DFT results

When orthorhombic Pd4Cd3Ag2 (space group Immm, No. 71) is calculated with MS-PBEl (remark: doubtful: it includes the strain energy of another functional's geometry), the mixing enthalpy with respect to I4/mmm Pd4Ag5 and I4/mmm Pd4Cd5 is -44.76 meV/atom.